Calculations on an O atom (bonded to 1 In, 1 Ga and 2 Zn; 2.97 Å from the defect) at an O vacancy holding one H (charge +1; as H on metal; the missing O was bonded to 1 In and 2 Zn; nearest metals Zn at 2.0 Å, In at 2.1 Å, Zn at 2.3 Å, Ga at 2.8 Å and Ga at 3.0 Å) in am-InGaZnO₄ with HSE06 on r2SCAN geometries (remark: such values missed their lab check; a learned potential made the glass) yield a quadrupole coupling C_Q of ¹⁷O of 3.68 MHz.